{"formula": "reaction Zr(cyclo[C(CH2)CHCHCHCH])(MeCp)* → Zr(MeCp)* + cyclo[C(CH2)CHCHCHCH]* on Al-terminated D023-ZrAl3(110)", "xc": "r²SCAN+rVV10//rev-vdW-DF2", "remark": "the same calculation in rev-vdW-DF2 missed its lab check; only an estimate, as no saddle converged", "activation barrier from the adsorbed reactant [eV]": 0.94}
{"formula": "GaAs (F-43m) with F on 3.12% of the As sites (6.9×10²⁰ cm⁻³)", "case": "periodic neutral dopants on C_2v sites, pristine r2SCAN cell, no SOC", "xc": "HSE06 on r²SCAN geometries", "remark": "not checked against measurements", "shift on doping of the lowest level into which the valence band edge splits [eV]": -0.135, "spectral weight of the lowest level into which the valence band edge splits [%]": 57, "shift on doping of the second-lowest level into which the valence band edge splits [eV]": 0.002, "spectral weight of the second-lowest level into which the valence band edge splits [%]": 30}
{"formula": "amorphous In-Zn-O with In:Zn = 1:3", "case": "O atom (bonded to 3 In and 1 Zn; 3.31 Å from the defect) at an O vacancy with one H 2.5 Å away (charge -1; as H on metal; the missing O was bonded to 1 In and 3 Zn; the metals nearest to the vacant site are Zn at 1.5 Å, Zn at 1.7 Å, In at 2.1 Å, Zn at 2.1 Å and Zn at 3.1 Å)", "xc": "DFT-r2SCAN", "remark": "such values missed their lab check; a learned potential made the glass; it may ionize in a larger cell; metals trap two of the electrons, and in HSE06 such forms are almost never as stable as charge +1", "quadrupole coupling C_Q of ¹⁷O [MHz]": -1.57, "field-gradient asymmetry η": 0.54}
{"formula": "CH₃CH(CH₃)OH* decomposition to CH₃CH(CH₂)OH* + H* over Rh(111) in the presence of coadsorbed ethylcyclopentadienyl (EtCp) at 1.9 nm⁻²", "case": "slab cell with a surface area of 1.57 nm²", "xc": "r²SCAN+rVV10//rev-vdW-DF2", "remark": "the same calculation in rev-vdW-DF2 missed its lab check on clean surfaces' barriers; the slab's lower magnetic state isn't used; it binds differently on the clean surface; the clean surface's cell may differ in width", "energy of the transition state less that on the clean surface, both relative to the gas [eV]": 0.35}
{"formula": "amorphous In-Ga oxide (In:Ga = 1:2)", "case": "O atom (bonded to 1 In and 2 Ga; 2.97 Å from the defect) at interstitial H (charge -1; as a hydroxyl; nearest metals Ga at 2.4 Å, Ga at 2.5 Å, Ga at 2.8 Å, In at 2.9 Å and In at 3.2 Å)", "xc": "DFT-r2SCAN", "remark": "not checked against measurements; a learned potential made the glass; metals trap two of the electrons, and in HSE06 such forms are almost never as stable as charge +1; includes a lasting rearrangement of the glass; without the cell's charged background, about 0.2 eV higher per unit of positive charge; with the core hole its sign may differ", "initial-state O 1s binding-energy shift (relative to its element's mean in the defect-free film) [eV]": 0.12, "initial-state O 1s binding-energy shift (relative to the same atom without the defect) [eV]": 0.01}
{"formula": "hydroxylated hexagonal La₂O₃(0001) (10.0 OH nm⁻²)", "case": "reaction O-La(iPrCp)2* + H2O → O-La(iPrCp)(OH)* + iPrCpH (co-reactant's ligand exchange; following O-H* + La(iPrCp)3 → O-La(iPrCp)2* + iPrCpH; the grafted La is bonded to one O and two OH of the surface), in-plane supercell area 1.20 nm²", "xc": "r²SCAN+rVV10", "Bader charge of the reacting La atom at the transition state [e]": 2.04, "Bader charge of the reacting O atom at the transition state [e]": -1.22, "Bader charge of the reacting H atom at the transition state [e]": 0.38}
{"formula": "NH2 adsorbed on Ir(111) precovered with 1.2 (Cp) per nm²", "case": "1.61 nm² cell", "xc": "r²SCAN+rVV10//rev-vdW-DF2", "remark": "the same calculation in rev-vdW-DF2 missed its lab check on clean surfaces; the clean surface's cell may differ in width", "change in adsorption energy from the clean surface (positive if weaker) [eV]": 0.19}
{"formula": "p(2×2) asymmetric-dimer reconstruction of clean Ge(100)", "case": "O atom (bonded to C; O-C 1.14 Å; one of 5 alike) of intact adsorbed dicobalt hexacarbonyl tert-butylacetylene, surface concentration Γ = 0.78 nm⁻²", "xc": "HSE06 ΔSCF on r²SCAN+rVV10 geometries", "remark": "not checked against measurements; partly dissociated, with a bond stretched by over 18%; less sure, as electrons probably drifted into a level that the hole pulls down", "core-level O 1s binding-energy shift (relative to O bonded to C in gaseous CCTBA) [eV]": -1.14}
{"formula": "initially adsorbate-free W(110) slab with O added at an areal density of 4.7 nm⁻²", "case": "recoil ejection of WO from the surface, 16.07 eV outward recoil normal to the surface applied to all of WO including shared ligands, one trajectory, 10 W-W, 1 W-O, 2 O-W bonds to the surface, W 1.15 Å below the highest atom, A = 0.85 nm², T = 0 K", "xc": "r²SCAN molecular dynamics", "angle of its flight from the normal (as the W comes clear) [degrees]": 16, "kinetic energy of its lateral motion (as the W comes clear) [eV]": 0.14, "kinetic energy of the slab (as the W comes clear) [eV]": 1.95, "largest displacement in the slab (as the W comes clear) [Å]": 1.79}
{"formula": "amorphous TiSi2O6", "case": "reaction Si-O + H2O → Si-OH + H-O of one molecule with one Si-O bond, at one 1.61 Å bond picked as typical, with the attacked Si bonded to 4 O, and the leaving O to 2 Si at an angle of 134° to the bond", "xc": "PBE0-D3(BJ) on r²SCAN+rVV10 geometries", "remark": "a learned potential made the glass; the attacked bond doesn't fully break", "calculated gap of the cell at Γ (at the transition state) [eV]": 5.71, "calculated gap of the cell at Γ (in the product) [eV]": 5.82}
{"formula": "bare NiAl(110)", "case": "W atom (bonded to 6 Cl, and to 2 Ni and 2 Al of the surface) of intact adsorbed WCl6, coverage 1.08 per nm²", "xc": "PBEsol ΔSCF on r²SCAN+rVV10 geometries", "remark": "not checked against measurements; partly dissociated, with a bond stretched by over 18%; may be in another magnetic state; at best metastable, as a reacted form is lower; less sure for a transition metal in a compound", "core-level W 4f7/2 binding-energy shift (relative to W bonded to 6 Cl in gaseous WCl6, after adding the adsorbate-free surface's work function) [eV]": -5.22}
{"formula": "Si₂CN₄", "sg": "No. 41", "case": "substitutional Li impurity at the C site (Li_C)", "xc": "DD-RSH-CAM", "transition level above valence band (+3/+2) [eV]": 2.28, "transition level below conduction band (+3/+2) [eV]": 5.18, "transition level above valence band (+2/+1) [eV]": 3.15, "transition level below conduction band (+2/+1) [eV]": 4.31}
{"formula": "ZB GaAs", "case": "antisite Ga on the As sublattice paired with Li at an interstitial site (Ga_As–Liᵢ), charge -1, atom: As with 4 Ga at 2.45 to 2.54 Å and 1 Li at 2.56 Å, 2.6 Å from the defect", "xc": "DFT-r2SCAN", "Bader charge of As (ground state) [e]": -0.80, "change in the Bader charge of As (from the perfect crystal) [e]": -0.13}
{"formula": "cubic Y2O3", "sg": "Ia-3", "case": "N on O's site next to Si on Y's site, charge 0, C1 symmetry, local vibrational mode: the 2nd highest of 4, mainly a stretch of O-Si", "xc": "DFT-r2SCAN", "share of the mode's kinetic energy (on an O 1.72 Å from the defect's Si, the higher in share of 2 such)": 0.47, "share of the mode's kinetic energy (on an O 1.72 Å from the defect's Si, the lower in share of 2 such)": 0.23, "share of the mode's kinetic energy (on the defect's Si)": 0.18, "share of the mode's kinetic energy (on the defect's N)": 0.02}
{"formula": "the reaction Al(CH3)F2* → AlF2* + CH3* on Pt(111)", "xc": "optB88-vdW//rev-vdW-DF2", "remark": "this method puts whole depositions too far uphill; a bond is so stretched that an adsorbate may be little more than its pieces", "reaction energy (each species adsorbed separately) [eV]": -0.36}
{"formula": "ZnSnO₃ (amorphous)", "case": "reaction Zn-O + H2O → Zn-OH + H-O of one molecule with one Zn-O bond, single Zn–O bond (2 Å) selected for a low-lying transition state, with the Zn under attack coordinated by 4 O and the leaving O coordinated by 2 Zn + 1 Sn, angles to the bond 97° and 125°, product state", "xc": "r²SCAN+rVV10", "remark": "a learned potential made the glass; other bonds change too", "Bader charge of the attacked Zn [e]": 1.31, "Bader charge of the leaving O [e]": -1.33, "Bader charge of the molecule's O [e]": -1.31, "Bader charge of the transferred H [e]": 0.65}
{"formula": "cleavage of one Br atom from adsorbed SiH₃Br to form SiH₃* and Br* on the Sc/Si termination of ScSi(010) (axes chosen so that c < a < b)", "xc": "harmonic transition-state theory on RPBE//rev-vdW-DF2", "remark": "the saddle has no imaginary mode on a rigid slab; it probably has a faster way to split; the saddle is mainly another motion than the bond's breaking", "log10 of the forward rate constant in s⁻¹ (200 °C)": 11.9, "log10 of the forward rate constant in s⁻¹ (300 °C)": 12.0, "log10 of the forward rate constant in s⁻¹ (400 °C)": 12.0, "log10 of the backward rate constant in s⁻¹ (300 °C, per site at unit coverages)": -0.7, "log10 of the reaction probability per collision from the gas (300 °C)": 0.0}
{"formula": "boron in-diffusion at Mo(111)", "case": "1.9 B/nm², most stable site at depth ≤ 2.15 Å → most stable site at 2.15–4.3 Å depth", "xc": "RPBE + harmonic transition-state theory on rescaled rev-vdW-DF2 geometries and vibrations", "remark": "not checked against measurements; a host atom moved far off its site", "log10 of the rate constant in s⁻¹ (200 °C)": -9.3, "log10 of the rate constant in s⁻¹ (300 °C)": -5.5, "log10 of the rate constant in s⁻¹ (400 °C)": -2.8}
{"formula": "HF₂⁻-mediated Al–N bond scission in the AlN model cluster AlF₂(H₂O)-NHAl(OH)₂(H₂O) in water", "case": "3 additional explicit H₂O, etchant at 1 mol L⁻¹, path starting with binding of the new group at the metal center", "xc": "ωB97M-V/SMD//B3LYP-D4", "remark": "this method missed its lab check; includes the metal's uptake of water; the metal may hold too few waters; forms with a further bridge, which can be much lower, were left out", "electronic energy of the product complex relative to the separated reactants [kJ/mol]": -185.6}
{"formula": "non-crystalline In–Ga–Zn oxide with [In]:[Ga]:[Zn] = 4:1:1", "case": "O atom (bonded to 4 In at 2.05 to 2.53 Å), defect-free, melt-quenched sample 7", "xc": "LAK on r²SCAN geometries", "remark": "such values missed their lab check; a learned potential made the glass", "quadrupole coupling C_Q of ¹⁷O [MHz]": -2.98}
{"formula": "bare GaN(10-10)", "case": "ordered monolayer of the sulfonic acid C8H18O3S (R-SO3H → RSO3* + H*, R = octyl, H* on a surface anion), 2.43 molecules per nm², 2 per cell", "xc": "rev-vdW-DF2", "remark": "this kind of calculation missed its lab check; such tilts were far too large", "mean tilt of the tails from the surface normal [degrees]": 62}
{"formula": "F/AlN(0001) at θ = 0.75 F per surface Al", "case": "Zn atom (bonded to 2 C, and to F and 2 Al of the surface) of intact adsorbed ZnEt2, surface concentration Γ = 1.00 nm⁻²", "xc": "PBEsol ΔSCF on r²SCAN+rVV10 geometries", "remark": "not checked against measurements; the slab has an unscreened polarization field; at best metastable, as a reacted form is lower; a bond of the surface opens", "core-level Zn 2p3/2 binding-energy shift (relative to Zn bonded to 2 C in gaseous ZnEt2) [eV]": 0.91}
{"formula": "post-reaction complex for the gas-phase ligand metathesis SnH₃(CH₃) + AlH₃ → SnH₄ + AlH₂(CH₃)", "case": "singlet spin state", "xc": "r²SCAN-D4//ωB97X-D3(BJ)", "remark": "not checked against measurements", "enthalpy at 298 K relative to the separated reactants [kJ/mol]": -52.6}
{"formula": "amorphous In-Ga-O with In:Ga = 1:1", "case": "O atom (bonded to 3 In; 2.45 Å from the defect) at an O vacancy (charge +2; the missing O was bonded to 3 In and 1 Ga; nearest metals In at 2.4 Å, In at 2.4 Å, Ga at 2.5 Å, In at 2.6 Å and Ga at 3.1 Å)", "xc": "DFT-r2SCAN", "remark": "such values missed their lab check; a learned potential made the glass; includes a lasting rearrangement of the glass", "quadrupole coupling C_Q of ¹⁷O [MHz]": 4.07, "field-gradient asymmetry η": 0.43}